First-principles data

We ran r2SCAN+SOC on orthorhombic Ag4 In1 Pd2 Sb1 (Immm) (remark: doubtful: it includes the strain energy of another functional's geometry) and found that its excess enthalpy over a mechanical mixture of I4/mmm Ag₆InSb and I4/mmm Pd₆InSb is -31.77 meV atom⁻¹.